Calculated properties

PBEsol predicts that the band of the O-H stretch of hydrogen-bonded OH bonded to Hf (one mode per cell) at the reacting site before the step O-H* + HfCl4 → O-HfCl3* + HCl on amorphous HfO2 surface model (OH coverage = 6.7 nm⁻²) (lateral cell size 1.2 nm²) (remark: not checked against measurements; one small patch, and a learned potential made the glass) has an infrared intensity (per cell, field normal to the surface) of 39 km/mol.